DFT results

formula, space group, case, functional, result
Pb₃F₅Br, "Cmc2₁, orthorhombic", under 4.5 GPa pressure, PBE0@PBE, "theoretical direct gap Eg,dir 5.537 eV"
ordered GaP₀.₁₂₅As₀.₇₅Sb₀.₁₂₅, "Pmm2, orthorhombic", -, PET-OMAD-S (machine-learned potential), E_form -0.29 eV per atom